Computed values

N$_3$Sc$_2$Y (C2/m) (ε$_{biax}$ = +1% in the (001) plane) was studied in r²SCAN, where its computed E$_g$ (direct) equals 1.132 eV.
Within PBE, BFe$_6$NZn$_2$ (P4/mmm) is found to have a formation energy per atom of -0.03 eV/atom.